Calculations on HfCl4 adsorbed on a full inhibitor layer of HCOOH (bound by HCOOH + OH* → CHO2* + H2O; 6.7 per nm²), less one molecule per cell, on amorphous HfO2 with 6.7 OH per nm² (1.19 nm² cell) with r²SCAN+rVV10 (remark: one patch of a glass that a learned potential made) yield a shortest distance from the molecule's Hf to an inhibitor's O of 2.17 Å, a height of the precursor's Hf above the undisturbed layer's top heavy atom of 2.1 Å and a net Bader charge of the adsorbed molecule of -0.05 e.